Simulation summary

Crystal, Case, Method, Ge–F distance of the newly created bond at the product geometry [Å], Ge–H distance of the newly created bond at the product geometry [Å]
H-terminated Ge(110) (one H per surface Ge atom), "etch step (*Ge)(*GeH)Ge(OH)2 + HF(g) → (*GeH)GeF(OH)2 + *GeH (HF breaking the Ge-Ge back bond; once the site has reacted with 1 H2O), in-plane cell area of 1.36 nm²", r²SCAN+rVV10, 1.76, 1.53